formula; symmetry; system; functional; calculated band-gap energy [eV]
intermetallic Mg2PdAg; Fm-3m, #225; -; r²SCAN; 0.00
CuSb5S8; P-1, #2; -; HSE06; 1.49
ZrO(SO4); Cmcm; -; r2SCAN+D4; 4.36
Ca2BN2; I4/mmm, #139; -; r²SCAN; 0.00
Na2PtBr4 (sodium platinum bromide); P4/mmm, #123; -; HSE06; 2.35
Li8PtN2 (lithium platinum nitride); P6/mmm, #191; -; HSE06; 0.00
Rb3(NO2)I2; C2; -; DD-r2SCANH with spin-orbit coupling; 6.27
KReP2; P63/mmc; -; HSE06; 1.24
Bi2SCl; R-3m, #166; -; HSE06; 0.00
K2CdF4 (potassium cadmium fluoride); I4/mmm, #139; -; vdW-DF3-opt2; 3.74
K2CuBi; Cmcm; -; HSE06; 1.39
K2SeO3; P-3, #147; -; HSE06; 5.72
Pb2TiSnO6 (lead titanium tin oxide); I4mm, #107; -; HSE06; 3.55
RbHgCO3F; P-6, #174; -; DD-r2SCANH with spin-orbit coupling; 5.18
Pb2GeTeSe2; P3m1; -; HSE06; 0.88
GePBr7; R3, #146; -; r2SCAN+rVV10; 1.55
Na2LiNbS4; I-4; -; HSE06; 3.27
Pb2GaNbO6 (lead gallium niobium oxide); Cmc21, #36; -; HSE06; 3.22
CsCd2; Cmcm; -; r²SCAN; 0.00
TiYO3Br; C2/m, #12; -; r²SCAN; 3.31
La2ThIr3C3; Pmmm; -; r²SCAN; 0.00
ZnBaAsP; Imm2, #44; -; HSE06; 0.38
Cs3Tl3WO6 (cesium thallium tungsten oxide); R3, #146; -; HSE06; 3.21
SnPb2IF5; Cm, #8; -; HSE06; 3.46
Li3AuS2 (lithium gold sulfide); Ibam, #72; -; HSE06; 2.81
BiGeSbO6; P312, #149; -; DD-r2SCANH with spin-orbit coupling; 3.95
BaGeH; Cmcm, #63; -; r²SCAN; 0.00
Na2Ni3S4 (sodium nickel sulfide); R-3m, #166; -; r²SCAN; 0.78
intermetallic CaTl2Pb; P4mm, #99; -; r²SCAN; 0.00
Cd2SrBrCl5; P3m1, #156; -; HSE06; 4.42
PdPtSBr2; Cm; start: r²SCAN; GW (G₀W₀@r2SCAN); 1.50
Rb2Na2BaP2 (rubidium sodium barium phosphide); R-3m, #166; -; r2SCAN+rVV10; 0.48